Calculated properties

amorphous In-Zn-O with In:Zn = 1:2, In atom (bonded to 6 O; 4.00 Å from the defect) at an O vacancy holding one H (charge +1; as H on metal; the missing O was bonded to 2 In and 2 Zn; nearest metals Zn at 1.9 Å, In at 2.1 Å, In at 2.2 Å, Zn at 2.7 Å and Zn at 3.4 Å) by r²SCAN (remark: not checked against measurements; a learned potential made the glass; includes a lasting rearrangement of the glass; without the cell's charged background, about 0.2 eV higher per unit of positive charge; with the core hole its sign may differ) -> initial-state In 1s binding-energy shift (relative to its element's mean in the defect-free film) -0.38 eV, initial-state In 1s binding-energy shift (relative to the same atom without the defect) -0.03 eV
monoclinic HfO2 (P21/c), Lu on Hf's site next to Lu on Hf's site, net spin 1 μB at charge -1 and 0 μB at charge -2, in a metastable form at charge -1 by HSE (remark: one charge is never the lowest (negative U); the pair isn't bound at some charges) -> mass-weighted displacement ΔQ between the charge states (-1/-2) 3.40 amu^½ Å, largest displacement of an atom between the charge states (-1/-2) 0.16 Å
slab of Ge(111) whose top-layer atoms are each capped with one H, etch step (*Ge)Ge(OH)3 + H2O(g) → *GeH + Ge(OH)4(g) (H2O breaking the last Ge-Ge back bond), lateral cell size: 1.25 nm² by r2SCAN+rVV10 -> zero-point correction to the activation barrier (from the adsorbed state) -0.06 eV, zero-point correction to the transition-state energy (relative to the separated reactants) 0.05 eV, zero-point correction to the adsorption energy before reaction 0.11 eV, zero-point correction to the reaction energy (from the separated reactants to the separated products) -0.02 eV
diamond cubic Si (Fd3̄m, no. 227), lithium–platinum defect pair (Liᵢ–Pt_{Si}), charge -1, Cs symmetry, local vibrational mode: the only one, mainly a stretch of Si-Li by PBEsol at r2SCAN's lattice (remark: the ground state's spin is unsure) -> harmonic wavenumber (64-site cell, one k-point) 523 cm-1
β-Si₃N₄(0001) with 6.0 × 10¹⁴ F/cm² and 6.0 × 10¹⁴ NH/cm², etch step (*N)2SiF2 + CHF3(g) → (*N)SiF3 + *N(CHF2) (CHF3 breaking the Si-N back bond; once the site has reacted with 1 HF; the site also has a dative bond to *NH2), lateral cell size: 1.50 nm² by HSE06-D3(BJ)//r2SCAN+rVV10 (remark: r2SCAN+rVV10 missed its lab check on barriers) -> activation barrier (from the adsorbed state) 3.07 eV, transition-state energy (relative to the separated reactants) 2.85 eV, reverse barrier 2.37 eV, overall barrier (largest rise from any state to a later one) 3.07 eV
corundum (Al₂O₃), yttrium–carbon defect pair (Y_{Al}–C_{O}), charge +3, spin 1/2, about C1 symmetry, nucleus: O with 1 C at 1.40 Å and 3 Al at 1.94 to 2.11 Å, 1.4 Å from the atom with the most spin by r2SCAN on HSE06 geometries -> quadrupole coupling eQVzz/h of ¹⁷O -7.55 MHz, net spin on the atom (in its Voronoi cell) 0.084 electrons
gas-phase protonolysis CpRh(C2H4)2 + PH₃ → Rh(C₂H₄)₂(PH₂) + CpH by ωB97M-V//ωB97X-D3(BJ) -> Eckart tunneling factor at the highest transition state (100 °C) 2.4, Eckart tunneling factor at the highest transition state (200 °C) 1.7, Eckart tunneling factor at the highest transition state (300 °C) 1.4, Eckart tunneling factor at the highest transition state (400 °C) 1.3
bare Cu(110) surface, Zn atom (in C2H5Zn; bonded to C, and to 5 Cu of the surface) of the adsorbed product of the step ZnEt2 → ZnEt* + Et*, surface coverage 0.93 nm⁻² by PBEsol ΔSCF on r2SCAN+rVV10 geometries (remark: not checked against measurements; the product may have lower forms) -> core-level Zn 2p3/2 binding-energy shift (relative to Zn bonded to 2 C in gaseous ZnEt2, after adding the adsorbate-free surface's work function) -2.74 eV
dissociation of adsorbed SiI₃OCH(CH₃)₂ into adsorbed CH₃CH(CH₃)O and SiI₃ on Si/Ti-terminated C54-TiSi₂(131) (axis setting a < b < c) by r2SCAN+rVV10//rev-vdW-DF2 (remark: the same calculation in rev-vdW-DF2 missed its lab check; an adsorbate has partly split; it probably has a faster way to split) -> activation barrier from the adsorbed reactant 0.61 eV
amorphous SiO₂ with 4.1 F atoms/nm², C atom (bonded to 3 H and C; one of 6 alike) of intact adsorbed Mo(NtBu)2(NMe2)2, surface coverage 0.69 nm⁻² by HSE06 ΔSCF on r2SCAN+rVV10 geometries (remark: its lab check passed, but had no case like this; one small patch, and a learned potential made the glass; the surface is metastable, as it has a lower form) -> core-level C 1s binding energy (from the vacuum level of the adsorbate-free surface, calibrated to one measured line) 290.70 eV
α-AlF3(11-20), ligand transfer F* + SiCl2(CH3)2 → Cl* + SiFCl(CH3)2, which hands Cl to a top Al atom (originally bonded to 5 F), 1.39 nm² cell by ωB97M-V//r2SCAN+rVV10 (remark: r2SCAN+rVV10 missed its lab check on barriers; a more strongly bound state lies off this path) -> overall barrier (largest rise from any state to a later one, desorption included) 0.94 eV
amorphous Ga-Zn oxide (Ga:Zn = 2:1), O atom (bonded to 3 Ga at 1.88 to 1.93 Å), defect-free, quenched sample 5 by HSE06 on r2SCAN geometries (remark: such values missed their lab check; a learned potential made the glass) -> quadrupole coupling C_Q of ¹⁷O 6.46 MHz
h-BN (P63/mmc), C on N's site next to Mg on B's site, at the measured lattice, charge +1, spin 1/2, about Cs symmetry, nucleus: C with 2 B at 1.49 Å and 1 Mg at 2.10 Å, part of the defect, 2.69 Å from the atom with the most spin by HSE -> principal ¹³C hyperfine value (smallest in size) 34.9 MHz, principal ¹³C hyperfine value (middle in size) -43.5 MHz, principal ¹³C hyperfine value (largest in size) 89.5 MHz, core-polarization part of the isotropic ¹³C hyperfine coupling 6.85 MHz
HCOOH* decomposition to HCOO* and H* on the (101̄5) face of ruthenium carrying 1.8 acetylacetonate groups per square nanometer, 1.69 nm² cell, acac: acetylacetonate by harmonic transition-state theory on optB88-vdW//rev-vdW-DF2 (remark: the same calculation in rev-vdW-DF2 missed its lab check on clean surfaces' barriers; the barrier may be far too high, as the path may not begin at the reactant's lowest pose; any barrier to entering the layer is left out) -> log10 of the reaction probability per collision from the gas (300 °C, if the layer doesn't block it) 0.0
rutile SnO₂ (P4₂/mnm, no. 136), antimony–nitrogen defect pair (Sb_{Sn}–N_{O}), ground-state structure at each charge state q by DD-r2SCAN (remark: the supercell may bias an open shell's anisotropy; not checked against measurements) -> slope of the formation energy with tensile biaxial strain in the (001) plane (charge +1, Fermi level at the valence band top) 5 meV/%, slope of the formation energy with tensile strain under uniaxial stress along [100] (charge +1, Fermi level at the valence band top) 1 meV/%
polar orthorhombic (Pca21) ZrO2 with Ge on 6.25% of the cation sites and Ti on 6.25% of the cation sites, stress-free, one quasi-random Zr28Ge2Ti2O64 cell, uniform polarization reversal through the tetragonal structure by HSE06 on r2SCAN+rVV10 geometries (remark: not checked against measurements; the polar phase is strongly distorted) -> switching barrier 24.6 meV per formula unit
amorphous In-Ga-Zn-O (In:Ga:Zn = 2:3:1), Zn atom (bonded to 4 O; 3.56 Å from the defect) at an O vacancy with one H 2.0 Å away (charge -1; as H on metal; the missing O was bonded to 1 In and 2 Ga; the metals nearest to the vacant site are In at 1.5 Å, Ga at 2.0 Å, Ga at 2.6 Å, Zn at 3.3 Å and Ga at 3.4 Å) by r²SCAN (remark: such values missed their lab check; a learned potential made the glass; it may ionize in a larger cell; metals trap two of the electrons, and in HSE06 such forms are almost never as stable as charge +1) -> quadrupole coupling C_Q of ⁶⁷Zn -24.0 MHz, field-gradient asymmetry η 0.44
amorphous In-Zn-O with In:Zn = 1:5, In atom (bonded to 6 O; 2.92 Å from the defect) at interstitial H (charge -1; as a hydroxyl; nearest metals Zn at 2.5 Å, Zn at 2.5 Å, Zn at 2.6 Å, Zn at 2.7 Å and In at 2.9 Å) by r²SCAN (remark: not checked against measurements; a learned potential made the glass; it may ionize in a larger cell; metals trap two of the electrons, and in HSE06 such forms are almost never as stable as charge +1; includes a lasting rearrangement of the glass; without the cell's charged background, about 0.2 eV higher per unit of positive charge; with the core hole its sign may differ) -> initial-state In 1s binding-energy shift (relative to its element's mean in the defect-free film) 0.08 eV, initial-state In 1s binding-energy shift (relative to the same atom without the defect) -0.15 eV
migration of the complex of substitutional Ag and a vacancy on Ru sites along the Σ3 (112) symmetric tilt grain boundary about [11̄0] in CsCl-structured RuAl by r²SCAN (remark: not checked against measurements) -> segregation energy from the same defect in bulk RuAl (negative if bound) -0.66 eV
amorphous In-Zn oxide (In:Zn = 2:1), O atom (bonded to 2 In and 1 Zn; 3.30 Å from the defect) at an O vacancy (charge 0; the missing O was bonded to 3 In and 1 Zn; nearest metals In at 1.6 Å, In at 2.1 Å, In at 2.4 Å, Zn at 2.7 Å and In at 3.7 Å) by r²SCAN (remark: such values missed their lab check; a learned potential made the glass; it may ionize in a larger cell) -> quadrupole coupling C_Q of ¹⁷O 5.11 MHz, field-gradient asymmetry η 0.47
hexagonal GaN, calcium–boron defect pair (Ca_{Ga}–B_{Ga}), charge -1, Cs symmetry, local vibrational mode: the 2nd highest of 8 found about its light atoms by r²SCAN (remark: the structure may be metastable in r2SCAN) -> harmonic wavenumber 887 cm-1, harmonic wavenumber (¹⁰B in place of ¹¹B at the defect's B) 916 cm-1
clean nickel (111) surface, ordered monolayer of the thiol C11H24S (R-SH → RS* + ½ H2, R = undecyl), Γ = 4.81 molecules nm⁻², 1/cell by BEEF-vdW on rev-vdW-DF2 geometries (remark: not checked against measurements; uncertain by about 0.2 μB) -> change in the ferromagnetic slab's spin moment on coating -0.4 μB per molecule
pristine TiN(100), one impact of a neutral 25 eV Kr atom, impacting along the normal, in-plane distances 1.08 Å from the uppermost N and 1.12 Å from Ti 0.2 Å below the top, at 0 K, when the force on the projectile peaks by r2SCAN molecular dynamics (remark: one trajectory, not a mean) -> force on the projectile 26.1 eV/Å, distance from the projectile to the nearest Ti atom 1.86 Å, depth of the projectile (below the host's highest atom, negative above it) -1.09 Å, kinetic energy of the projectile 8.47 eV
reaction ZrBr₄* + H* -> ZrBr₃* + HBr* on silicon-terminated ZrSi₂(021) (axis order c < a < b) by RPBE//rev-vdW-DF2 (remark: the path's real top is probably higher; only an estimate, as no saddle converged) -> activation barrier from the separately adsorbed reactants 1.75 eV